the reaction RhH* + H* → Rh* + H2* on Rh(111) by rev-vdW-DF2 → Rh-H bond length in the transition state (breaking bond) 2.91 Å, H–H distance of the newly forming bond in the transition structure 1.09 Å, rigid-slab imaginary frequency at the first-order saddle point, given as a positive number 551 cm-1, net Bader charge on the adsorbate in the activated complex 0.00 e, zero-point energy correction to the forward activation energy -0.05 eV
surface reaction RhH(PF₃)₃* → Rh(PF₃)₃* + H* on the Si-terminated MnP-type RhSi(011) surface (axes b < a < c) by rev-vdW-DF2 → Rh-H bond length in the transition state (breaking bond) 2.17 Å, rigid-slab imaginary frequency at the first-order saddle point, given as a positive number 454 cm-1, net Bader charge on the adsorbate in the activated complex -0.30 e, zero-point energy correction to the forward activation energy -0.04 eV
RhHCl₂(a) → RhCl₂(a) + H(a) on RhAl(110)-Al/Rh by rev-vdW-DF2 → Rh-H bond length in the transition state (breaking bond) 1.97 Å, rigid-slab imaginary frequency at the first-order saddle point, given as a positive number 508 cm-1, net Bader charge on the adsorbate in the activated complex -1.65 e, zero-point energy correction to the forward activation energy -0.07 eV